DFT results

1. BaSrAs2 [P-62m]: HSE06 calculated energy band gap 0.66 eV
2. AgTcH$_{2}$Cl$_{8}$ [P-1, no. 2]: r2SCAN+rVV10 shifted to the HSE06 gap calculated absorption onset relative to the band gap 0.02 eV, energy at which direct absorption first reaches 10 per micrometre 1.10 eV, direct contribution to the absorption coefficient at 589 nm 10 per μm, limiting efficiency of a 0.5-micrometre-thick solar cell based on the direct absorption spectrum 31.0 %
3. C$_{14}$H$_{14}$N$_{2}$O$_{2}$S$_{2}$ [P-1, no. 2]: r2SCAN+SOC E$_{g}$ (r2SCAN+SOC) 3.15 eV
4. Na$_{2}$SrGeS$_{4}$ [R3c, no. 161]: r²SCAN V$_{zz}$(Sr) 2.50 ×10²¹ V/m², η of the EFG at Sr 0.30, Sr quadrupolar coupling magnitude 18.4 MHz, frequency of the uppermost Sr NQR line 3.05 MHz, V$_{zz}$(Ge) -1.87 ×10²¹ V/m², η of the EFG at Ge 0.38